DFT results

Compound & Space group & Case & Method & Remark & Energy of substitution [eV] \\
\hline
PtAgF$_{4}$ & Fmmm & Co-for-Pt substitution, 1 in 4 & hybrid DFT (HSE06) & doubtful: it relaxed to a cell whose proportions differ from the given one's by over 8% & -5.22 \\
YTaGe & I4/mmm & Hf-for-Ta substitution, 1 in 10 & hybrid DFT (HSE06) & - & -0.07 \\
SnGe$_{6}$ & P-1 & Si-for-Sn substitution, 1 in 4 & DFT (PBEsol) & - & -0.07 \\
In7AlAs5Sb3 & Pm & Si substituting for As (site 1 of 5), 1 in 10 & DFT (r2SCAN) & - & 1.56 \\
Na2PdS2 & Cmc21 & Cd substituting for Na (7-fold site), 1 in 12 & PET-OMat-S+D3(BJ) (machine-learned potential) & - & 1.34 \\
Ti$_{5}$Se$_{4}$ & I4/m & Sn-for-Ti substitution (7-fold site), 1 in 15 & hybrid DFT (HSE06) & - & 3.13 \\
YTlSSe & P6$_{3}$mc & P-for-Se substitution, 1 in 8 & DFT (r2SCAN) & - & 2.70 \\
Zr$_{2}$RuPt$_{3}$Si$_{4}$ & P-4m2 & Sc-for-Zr substitution, 1 in 8 & SevenNet-0 (machine-learned potential) & - & -0.37 \\
CaPd$_{2}$Sn & P6$_{3}$/mmc & Pb-for-Sn substitution, 1 in 8 & rev-vdW-DF2 & doubtful: it includes the strain energy of another functional's geometry & 0.60 \\
Hf$_{4}$ZrC$_{4}$N & R3m & Sn-for-Zr substitution, 1 in 4 & r2SCAN+SOC & doubtful: it includes the strain energy of another functional's geometry & 5.94 \\
In$_{2}$Al$_{5}$P$_{2}$As$_{5}$ & Cm & Hg-for-In substitution (next to 4 As), 1 in 6 & BEEF-vdW & doubtful & 1.41 \\
Rb$_{2}$CuAuCl$_{2}$Br$_{4}$ & I4/mmm & Te-for-Br substitution, 1 in 12 & DFT (r2SCAN) & - & 1.85 \\
hexagonal Ga2S3 & P61 & Sb substituting for S (site 1 of 3), 1 in 18 & hybrid DFT (HSE06) & - & 2.35 \\
MoVS$_{3}$Se & P1 & Nb-for-Mo substitution (next to 4 S and 2 Se), 1 in 4 & HSE06+D3(BJ) & doubtful: it includes the strain energy of another functional's geometry & -1.15 \\
scheelite-type calcium molybdate & I4$_{1}$/a & Cr-for-Ca substitution, 1 in 4 & hybrid DFT (HSE06) & - & 4.26 \\
ZnGaAlS$_{4}$ & I-4 & Bi-for-Zn substitution, 1 in 5 & DFT (r2SCAN) & - & 3.47 \\